hybrid DFT (HSE06) predicts that trigonal Sr3Cu2Zn2P4 (P-3m1) has a theoretical band gap of 0.56 eV. hybrid DFT (HSE06) predicts that monoclinic KIn(CN2)2 (C2/m) has a theoretical band gap of 3.69 eV.